At the r2SCAN+rVV10 level, AlN, layered hexagonal, buckling suppressed by constraint, cation-site dopants Ca (25%) and Ge (25%) (σ = 0, single SQS configuration, Al₂₄Ca₁₂Ge₁₂N₄₈) shows an effective coordination number (ECN) of Al of 4.2, an average bond length lav of Al of 1.957 Å, an effective coordination number (ECN) of Ca of 4.8, an average bond length lav of Ca of 2.282 Å, an effective coordination number (ECN) of Ge of 3.8 and an average bond length lav of Ge of 1.911 Å. According to LAK with a full core hole on r2SCAN geometries, an O atom (neighbours Ga at 1.88 Å (which has 4 O), Ga at 1.88 Å (4 O), Ga at 2.05 Å (5 O)) in amorphous In-Ga-Zn oxide (In:Ga:Zn = 3:2:1) (defect-free, quenched sample 3, 1 eV broadening, energy scale calibrated to ZnO's measured peak) (remark: such values missed their lab check; a learned potential made the glass) has a leading-edge position of the O K-edge XAS at σ_abs = 0.25 Mb of 532.52 eV, an O K-edge absorption centroid position in the 528–548 eV window of 538.74 eV, an energy position of peak 1 of 3 in the O K-edge X-ray absorption near-edge structure of 534.1 eV, an absorption peak position E_peak at the O K edge (peak 2 of 3) of 535.5 eV and an energy position of peak 3 of 3 in the O K-edge absorption spectrum of 538.1 eV. According to HSE06 ΔSCF on r2SCAN+rVV10 geometries, a Hf atom (in C8H19HfO3; bonded to 3 O, and to 2 O of the surface) of the adsorbed product of the step O-Hf(OtBu)3* + H2O → O-Hf(OH)(OtBu)2* + tBuOH (earlier: Hf(OtBu)4 binds at O-H and loses OtBu as tBuOH) on hydroxylated (1̄11) face of monoclinic-phase HfO₂ bearing 2.3 terminal and 2.3 bridging OH groups per square nanometer (surface coverage 0.76 nm⁻²) (remark: its lab check passed, but had no case like this; its calibration, in a metal, may not carry over; the product may have lower forms; less sure for a transition metal in a compound) has an EB(Hf 4f7/2) (adsorbate-free surface E_vac = 0, calibrated to one experimental line) of 21.38 eV. According to rev-vdW-DF2, the band of the bend of NH bonded to two Si (2 modes per cell) at the reacting site before the step Ru(chd)(CO)3 → Ru(chd)(CO)2* + CO (chd = 1,3-cyclohexadiene) on NH₂/NH-terminated β-Si₃N₄(0001) (6.0 NH₂ nm⁻², 6.0 NH nm⁻²) (A_cell = 1.5 nm²) (remark: such values missed their lab check in r2SCAN+rVV10) has an intensity-weighted harmonic frequency ΣI_iω_i/ΣI_i of 1191 cm⁻¹. According to binary-encounter-Bethe (BEB) theory on G0W0 levels//ωB97X-D3(BJ), gaseous Zr(CH2SiMe3)Cl3 (name: trichloro(trimethylsilylmethyl)zirconium) (remark: not checked against measurements) has a Maxwellian-averaged ionization rate coefficient at an electron temperature of 2 eV of 5.9e-16 m³/s, a Maxwellian-averaged ionization rate coefficient at an electron temperature of 3 eV of 5.6e-15 m³/s, a Maxwellian-averaged ionization rate coefficient at an electron temperature of 5 eV of 4e-14 m³/s and a Maxwellian-averaged ionization rate coefficient at an electron temperature of 10 eV of 2.2e-13 m³/s. At the HSE06 on r2SCAN geometries level, an In atom (bonded to 5 O; 2.85 Å from the defect) at interstitial H (charge +1; as a hydroxyl; nearest metals Ga at 2.3 Å, In at 2.6 Å, In at 2.8 Å, Ga at 3.1 Å and In at 3.2 Å) in amorphous indium gallium zinc oxide with an atomic ratio of In:Ga:Zn = 2:1:1 (remark: such values missed their lab check, which had only other elements; a learned potential made the glass; includes a lasting rearrangement of the glass) shows a ¹¹⁵In nuclear quadrupole coupling constant (C_Q) of 304 MHz. At the rev-vdW-DF2 level, the reaction 2 Co(EtCp)2(g) + SiHCl3(g) → Co2Si(s) + 11/3 cyclo[C(CHCH3)CHCHCHCH](g) + 7/6 C2H4(g) + 3 HCl(g) (remark: this method missed its lab check, putting depositions too far uphill) shows an electronic energy of reaction of 4.91 eV, a ΔrG at 200 °C, pi = 1 bar for every gas of 0.82 eV, a ΔrG at 300 °C, pi = 1 bar for every gas of 0.07 eV and a ΔrG at 400 °C, pi = 1 bar for every gas of -0.69 eV. At the r2SCAN+rVV10 level, the band of the bend of OH bonded to Hf and Si (one mode per cell) at the reacting site after the step O-HfCl3* + H2O2 → O-HfCl2(OOH)* + HCl (earlier: HfCl4 binds at O-H and loses Cl as HCl) on α-cristobalite SiO₂(101) with a single-silanol density of 4.9 nm⁻² (A_cell = 1.6 nm²) (remark: such values missed their lab check in r2SCAN+rVV10; the product may have lower forms) shows a harmonic vibrational frequency of 1185 cm⁻¹ and a harmonic wavenumber ν̃ of the deuterated analogue (D instead of H) of 893 cm⁻¹. According to GGA-PBEsol, randomly placed Cu atoms on Al sites in Al3Sc (space group Pm-3m) (5.8 per 100 lattice sites, or 8% of the Al sites) has a minimum Cu–Cu nearest-neighbor distance of 2.87 Å, a minimum interatomic distance r_min for Cu-Sc pairs of 2.83 Å, a minimum interatomic distance r_min for Cu-Al pairs of 2.65 Å, a minimum Sc–Sc nearest-neighbor distance of 3.98 Å, a minimum interatomic distance r_min for Sc-Al pairs of 2.79 Å and a minimum Al–Al nearest-neighbor distance of 2.74 Å. According to binary-encounter-Bethe (BEB) theory on G0W0 levels//ωB97X-D3(BJ), gaseous Te(NH2)(NEtMe) (name: amido(ethylmethylamido)tellurium) (remark: not checked against measurements) has an E(σ_max) for electron-impact ionization of 68 eV. According to ωB97X-D3(BJ), gaseous LaH(NMe2)2⁺ (doublet, cation of: bis(dimethylamido)hydridolanthanum) has a minimum Hirshfeld-partitioned net spin population of an N(CH₃)₂ ligand of 0.08 and a highest Hirshfeld spin population of any NMe2 group of 0.93. At the rev-vdW-DF2 level, the reaction Ir(hfac)(CO)2* + H* → Ir(CO)2* + Hhfac* on Ir(211) precovered with 5.5 H per nm² (1.82 nm² cell, Hhfac: hexafluoroacetylacetone (enol), hfac: hexafluoroacetylacetonate) (remark: this method missed its lab check on clean surfaces' barriers; the clean surface's value is doubtful; the clean surface's cell may differ in width) shows a change in apparent activation energy relative to the clean surface, both measured from the gas phase of 1.10 eV.